First-principles data

formula; theory; remark; work of separation [J/m²]
film of cubic MgPd(110) on M'-GdTaO4(010); r2SCAN+rVV10; this method failed a lab check: work of separation; 0.86